Computed values

According to DFT-HSE06, TaO2I (space group Cmcm) has a calculated minimum direct band gap of 1.92 eV, a crystallographic density D$_x$ of 6.89 g/cc and a formation energy with respect to competing phases of -19 meV per atom.

At the DFT-HSE06 level, LiScC (space group Pnma) shows a calculated minimum direct band gap of 1.11 eV, a crystallographic density D$_x$ of 3.14 g/cc and a formation energy with respect to competing phases of 141 meV per atom.

At the DFT-HSE06 level, ThI3Br (space group P4_1) shows a calculated minimum direct band gap of 2.94 eV.

According to HSE06+D3, NaCdCl$_3$ (space group R-3m) has a calculated minimum direct band gap of 4.72 eV, a crystallographic density D$_x$ of 3.08 g/cc and a formation energy with respect to competing phases of 81 meV per atom.

At the DFT-HSE06 level, Rb$_3$HgF$_5$ (space group P6$_3$/mcm) shows a calculated minimum direct band gap of 3.74 eV.

At the DFT-PBE level, KScSe$_2$ (space group R-3m) shows a calculated minimum direct band gap of 1.98 eV.

At the DFT-HSE06 level, NaHP$_2$O$_6$ (space group P1) shows a calculated minimum direct band gap of 7.37 eV, a crystallographic density D$_x$ of 2.02 g/cc and a formation energy with respect to competing phases of 10 meV per atom.

At the DFT-HSE06 level, sodium selenide (space group Pnma) shows a calculated minimum direct band gap of 2.62 eV.

At the DFT-HSE06 level, Ge$_3$HS$_5$Cl (space group P1) shows a calculated minimum direct band gap of 4.09 eV.

At the DFT-HSE06 level, NiSiSe (space group Pca2$_1$) shows a calculated minimum direct band gap of 0.85 eV.

At the r2SCAN0 level, LuAlF$_6$ (space group Fm-3m) shows a calculated minimum direct band gap of 10.78 eV, a crystallographic density D$_x$ of 4.37 g/cc and a formation energy with respect to competing phases of 29 meV per atom.

At the DFT-HSE06 level, Cs$_2$CuNbSe$_4$ (space group Fddd) shows a calculated minimum direct band gap of 2.91 eV.

According to DFT-HSE06, KCuSe (space group P4/nmm) has a calculated minimum direct band gap of 1.43 eV.

At the DFT-HSE06 level, GaGe$_2$Sb (space group Pmn2$_1$) shows a calculated minimum direct band gap of 0.40 eV.

When CuSbS2 (Pnma) is measured, the smallest direct gap is 1.6 eV (300 K, optical absorption) and the optical gap is 1.5 eV (surface oxidised to antimony oxide, optical measurements). According to DFT-HSE06, chalcostibite copper antimony disulfide has a calculated minimum direct band gap of 1.60 eV and a calculated energy gap including spin-orbit interaction of 1.56 eV.

At the r2SCAN0 level, cubic perovskite RbBeF$_3$ shows a calculated minimum direct band gap of 11.26 eV, a crystallographic density D$_x$ of 4.65 g/cc and a formation energy with respect to competing phases of 434 meV per atom.